Simulation summary

1. Mo₂Nb₂Ge₃Si₅ [Amm2], neutral Ge vacancy (site 3 of 3), supercell size: 36 atoms, reference: pure elements: LAK (remark: doubtful: it includes the strain energy of another functional's geometry) formation energy 2.31 eV
2. Al₂NP [P3m1], neutral Al self-interstitial, supercell size: 36 atoms, reference: pure elements: LDA (remark: doubtful: it includes the strain energy of another functional's geometry) formation energy 0.93 eV